Simulation summary

According to r2SCAN+rVV10, WCl5 adsorbed on Cl-terminated Ge(100)-(2×1) with one Cl per dimer atom (molecular adsorption, coverage 0.78 nm⁻²) has a deformation energy of the surface of 0.37 eV, a deformation energy of the adsorbate of 0.42 eV, an interaction energy of the deformed adsorbate and surface of -1.19 eV, a nonlocal dispersion term of the adsorption energy of -0.52 eV, a zero-point energy change on adsorption of 0.02 eV and a highest harmonic wavenumber of the adsorbate of 406 cm-1. At the r2SCAN+rVV10 level, ZrCp(NMe2)3 adsorbed on Si(100)-(2×1), with one F on each dimer atom (molecular adsorption, coverage 0.85 nm⁻²) (remark: at best metastable, as a reacted form is lower in r2SCAN+rVV10) shows a deformation energy of the surface of 2.31 eV, a deformation energy of the adsorbate of 1.36 eV, an interaction energy of the deformed adsorbate and surface of -5.15 eV and a nonlocal dispersion term of the adsorption energy of -0.84 eV. According to r2SCAN+rVV10, Si(OEt)4 adsorbed on fluorinated bixbyite Y2O3(111), with 3.1 bridging F per nm² (coverage 0.52 per nm², intact) has a deformation energy of the surface of 0.80 eV, a deformation energy of the adsorbate of 3.80 eV, an interaction energy of the deformed adsorbate and surface of -7.21 eV and a nonlocal dispersion term of the adsorption energy of -0.85 eV. At the r2SCAN+rVV10 level, InMe3 adsorbed on bare RuO2(110) (coverage 0.85 per nm², intact) (remark: the slab's magnetism is unchecked; the slab's magnetism is probably much exaggerated; at best metastable, as a reacted form is lower in r2SCAN+rVV10) shows a deformation energy of the surface of 0.12 eV, a deformation energy of the adsorbate of 0.46 eV, an interaction energy of the deformed adsorbate and surface of -2.05 eV and a nonlocal dispersion term of the adsorption energy of -0.52 eV.